Formula  Space group  Case  Method  Remark  Result
epsilon-Cu3Sn  Pmmn, No. 59  zinc in an interstitial position (Zn_i)  r2SCAN meta-GGA  -  single-Zn insertion potential -0.94 V; V(host + one Zn atom) − V(host) 27.5 Å^3; change in the cell's net magnetic moment due to a single zinc interstitial 0.00 μ_B
LaPd2Al10  Fmmm, No. 69  zinc in an interstitial position (Zn_i)  r2SCAN meta-GGA  with one Pd atom pushed out of its site  single-Zn insertion potential -0.64 V; V(host + one Zn atom) − V(host) 19.5 Å^3
Ca3Pd4Bi8  Pbam, No. 55  zinc in an interstitial position (Zn_i)  r2SCAN+rVV10  with one Pd atom pushed out of its site  single-Zn insertion potential -0.39 V; V(host + one Zn atom) − V(host) 24.7 Å^3
Sr4Zr4O11  Pm  interstitial Zn  r2SCAN meta-GGA  -  single-Zn insertion potential -1.86 V; V(host + one Zn atom) − V(host) 15.6 Å^3; change in the cell's net magnetic moment due to a single zinc interstitial 0.00 μ_B
wurtzite-derived manganese germanium nitride  -  zinc in an interstitial position (Zn_i)  r2SCAN meta-GGA  -  single-Zn insertion potential -2.52 V; V(host + one Zn atom) − V(host) 14.4 Å^3; change in the cell's net magnetic moment due to a single zinc interstitial 2 μ_B
NdPdP  P63/mmc, No. 194  zinc in an interstitial position (Zn_i)  r2SCAN meta-GGA  4f moments left out  single-Zn insertion potential -0.96 V; V(host + one Zn atom) − V(host) 17.4 Å^3; change in the cell's net magnetic moment due to a single zinc interstitial 0.00 μ_B
Mg2As2O7·2H2O  P21/c, No. 14  zinc in an interstitial position (Zn_i)  r2SCAN meta-GGA  -  single-Zn insertion potential -0.11 V; V(host + one Zn atom) − V(host) 10.7 Å^3; change in the cell's net magnetic moment due to a single zinc interstitial 0.00 μ_B
Ta6S  P-1, No. 2  zinc in an interstitial position (Zn_i)  r2SCAN meta-GGA  with one S atom pushed out of its site  single-Zn insertion potential -0.84 V; V(host + one Zn atom) − V(host) 15.6 Å^3
GeSiS4  I-4  interstitial Zn  r2SCAN meta-GGA  -  single-Zn insertion potential -0.45 V; V(host + one Zn atom) − V(host) 27.0 Å^3; change in the cell's net magnetic moment due to a single zinc interstitial 0.00 μ_B